Calculated properties

LaMg2SnN in P4/mmm by r2SCAN → 11 component of the elastic stiffness tensor in Voigt notation 121 GPa, 12 component of the elastic stiffness tensor in Voigt notation 70.1 GPa, 13 component of the elastic stiffness tensor in Voigt notation 35.5 GPa, 33 component of the elastic stiffness tensor in Voigt notation 174 GPa, 44 component of the elastic stiffness tensor in Voigt notation 56.7 GPa, 66 component of the elastic stiffness tensor in Voigt notation 91.7 GPa
Au$_4$Ba$_2$GaGe$_3$ in P$\bar{4}$m2 by r2SCAN → 11 component of the elastic stiffness tensor in Voigt notation 119 GPa, 12 component of the elastic stiffness tensor in Voigt notation 39.0 GPa, 13 component of the elastic stiffness tensor in Voigt notation 60.5 GPa, 33 component of the elastic stiffness tensor in Voigt notation 107 GPa, 44 component of the elastic stiffness tensor in Voigt notation 39.3 GPa, 66 component of the elastic stiffness tensor in Voigt notation 22.1 GPa
Mn3Cr3W2O16 in P1 by r²SCAN+U → 24 component of the elastic stiffness tensor in Voigt notation 2.0 GPa, 25 component of the elastic stiffness tensor in Voigt notation 4.1 GPa, 26 component of the elastic stiffness tensor in Voigt notation -8.5 GPa, 34 component of the elastic stiffness tensor in Voigt notation 1.3 GPa, 35 component of the elastic stiffness tensor in Voigt notation 0.2 GPa, 36 component of the elastic stiffness tensor in Voigt notation -1.0 GPa
fergusonite NbO$_4$Tb by r2SCAN → 46 component of the elastic stiffness tensor in Voigt notation 0.3 GPa
CP$_2$Te$_3$Y$_6$ in C2/m by r2SCAN → 46 component of the elastic stiffness tensor in Voigt notation 16.2 GPa
C$_4$H$_8$ClCuOS in P2$_1$/c by r²SCAN+rVV10 → 46 component of the elastic stiffness tensor in Voigt notation -4.0 GPa
Br$_2$ClCr in C2/m by r²SCAN+U+rVV10 → 46 component of the elastic stiffness tensor in Voigt notation -0.9 GPa
TiFeP in P-62m by r2SCAN → 11 component of the elastic stiffness tensor in Voigt notation 333 GPa, 12 component of the elastic stiffness tensor in Voigt notation 98.5 GPa, 13 component of the elastic stiffness tensor in Voigt notation 128 GPa, 33 component of the elastic stiffness tensor in Voigt notation 292 GPa, 44 component of the elastic stiffness tensor in Voigt notation 146 GPa
LaIr3Ge2 in P6/mmm by r2SCAN → 11 component of the elastic stiffness tensor in Voigt notation 324 GPa, 12 component of the elastic stiffness tensor in Voigt notation 93.9 GPa, 13 component of the elastic stiffness tensor in Voigt notation 134 GPa, 33 component of the elastic stiffness tensor in Voigt notation 387 GPa, 44 component of the elastic stiffness tensor in Voigt notation 88.4 GPa
NiPt$_2$Sn in P4/mmm by r2SCAN → 11 component of the elastic stiffness tensor in Voigt notation 297 GPa, 12 component of the elastic stiffness tensor in Voigt notation 160 GPa, 13 component of the elastic stiffness tensor in Voigt notation 159 GPa, 33 component of the elastic stiffness tensor in Voigt notation 305 GPa, 44 component of the elastic stiffness tensor in Voigt notation 75.4 GPa, 66 component of the elastic stiffness tensor in Voigt notation 111 GPa
Ni$_3$Rb$_2$Se$_4$ in Fddd by r2SCAN → 11 component of the elastic stiffness tensor in Voigt notation 64.8 GPa, 12 component of the elastic stiffness tensor in Voigt notation 34.6 GPa, 13 component of the elastic stiffness tensor in Voigt notation 10.9 GPa, 22 component of the elastic stiffness tensor in Voigt notation 63.4 GPa, 23 component of the elastic stiffness tensor in Voigt notation 9.8 GPa, 33 component of the elastic stiffness tensor in Voigt notation 23.3 GPa
C$_{12}$H$_6$O$_2$Br$_4$ in C2 by r²SCAN+rVV10 → 11 component of the elastic stiffness tensor in Voigt notation 59.3 GPa, 12 component of the elastic stiffness tensor in Voigt notation 9.2 GPa, 13 component of the elastic stiffness tensor in Voigt notation 6.9 GPa, 22 component of the elastic stiffness tensor in Voigt notation 18.3 GPa, 23 component of the elastic stiffness tensor in Voigt notation 8.0 GPa, 33 component of the elastic stiffness tensor in Voigt notation 24.6 GPa
GaLa$_2$Pd$_3$Si$_4$ in P$\bar{4}$m2 by r2SCAN → 11 component of the elastic stiffness tensor in Voigt notation 189 GPa, 12 component of the elastic stiffness tensor in Voigt notation 70.1 GPa, 13 component of the elastic stiffness tensor in Voigt notation 97.3 GPa, 33 component of the elastic stiffness tensor in Voigt notation 173 GPa, 44 component of the elastic stiffness tensor in Voigt notation 57.6 GPa, 66 component of the elastic stiffness tensor in Voigt notation 41.6 GPa
Ca$_3$GeTe$_4$ in Pmn2$_1$ by r²SCAN+rVV10 → 44 component of the elastic stiffness tensor in Voigt notation 16.2 GPa, 55 component of the elastic stiffness tensor in Voigt notation 16.5 GPa, 66 component of the elastic stiffness tensor in Voigt notation 16.5 GPa
In$_5$Te$_8$Zn in C2 by r²SCAN+rVV10 → 44 component of the elastic stiffness tensor in Voigt notation 10.5 GPa, 55 component of the elastic stiffness tensor in Voigt notation 5.7 GPa, 66 component of the elastic stiffness tensor in Voigt notation 10.7 GPa, 15 component of the elastic stiffness tensor in Voigt notation 0.5 GPa, 25 component of the elastic stiffness tensor in Voigt notation -0.2 GPa, 35 component of the elastic stiffness tensor in Voigt notation -0.6 GPa
C$_{12}$H$_{17}$NO$_4$S in P2$_1$ by r²SCAN+rVV10 → 46 component of the elastic stiffness tensor in Voigt notation 0.1 GPa
AlCGd$_3$ in Pm$\bar{3}$m by r2SCAN → 11 component of the elastic stiffness tensor in Voigt notation 157 GPa, 12 component of the elastic stiffness tensor in Voigt notation 34.1 GPa, 44 component of the elastic stiffness tensor in Voigt notation 55.9 GPa
Na2PdF4 in P21/c by r2SCAN → 11 component of the elastic stiffness tensor in Voigt notation 57.7 GPa, 12 component of the elastic stiffness tensor in Voigt notation 39.2 GPa, 13 component of the elastic stiffness tensor in Voigt notation 29.8 GPa, 22 component of the elastic stiffness tensor in Voigt notation 108 GPa, 23 component of the elastic stiffness tensor in Voigt notation 32.0 GPa, 33 component of the elastic stiffness tensor in Voigt notation 59.1 GPa
Fe$_3$Nb$_2$Ni in R$\bar{3}$m by r2SCAN → 11 component of the elastic stiffness tensor in Voigt notation 292 GPa, 12 component of the elastic stiffness tensor in Voigt notation 114 GPa, 13 component of the elastic stiffness tensor in Voigt notation 115 GPa, 33 component of the elastic stiffness tensor in Voigt notation 351 GPa, 44 component of the elastic stiffness tensor in Voigt notation 64.1 GPa, 14 component of the elastic stiffness tensor in Voigt notation 14.2 GPa
Y2MgVO6 in C2/m by r²SCAN+U → 11 component of the elastic stiffness tensor in Voigt notation 262 GPa, 12 component of the elastic stiffness tensor in Voigt notation 84.7 GPa, 13 component of the elastic stiffness tensor in Voigt notation 130 GPa, 22 component of the elastic stiffness tensor in Voigt notation 283 GPa, 23 component of the elastic stiffness tensor in Voigt notation 103 GPa, 33 component of the elastic stiffness tensor in Voigt notation 299 GPa
As$_6$Fe$_7$O$_{24}$ in P$\bar{1}$ by r²SCAN+U → 24 component of the elastic stiffness tensor in Voigt notation 7.2 GPa, 25 component of the elastic stiffness tensor in Voigt notation -7.1 GPa, 26 component of the elastic stiffness tensor in Voigt notation -1.1 GPa, 34 component of the elastic stiffness tensor in Voigt notation 2.9 GPa, 35 component of the elastic stiffness tensor in Voigt notation -5.8 GPa, 36 component of the elastic stiffness tensor in Voigt notation -2.6 GPa
GaAl2As3 in Cc by r2SCAN → 11 component of the elastic stiffness tensor in Voigt notation 144 GPa, 12 component of the elastic stiffness tensor in Voigt notation 44.8 GPa, 13 component of the elastic stiffness tensor in Voigt notation 35.6 GPa, 22 component of the elastic stiffness tensor in Voigt notation 144 GPa, 23 component of the elastic stiffness tensor in Voigt notation 35.8 GPa, 33 component of the elastic stiffness tensor in Voigt notation 153 GPa
CrMnSi$_2$ in P2$_1$ by r2SCAN → 44 component of the elastic stiffness tensor in Voigt notation 123 GPa, 55 component of the elastic stiffness tensor in Voigt notation 122 GPa, 66 component of the elastic stiffness tensor in Voigt notation 120 GPa, 15 component of the elastic stiffness tensor in Voigt notation -2.4 GPa, 25 component of the elastic stiffness tensor in Voigt notation -2.4 GPa, 35 component of the elastic stiffness tensor in Voigt notation -4.3 GPa
CaMgP$_4$Si$_2$ in I$\bar{4}$ by r2SCAN (remark: elastically unstable) → 16 component of the elastic stiffness tensor in Voigt notation -1.0 GPa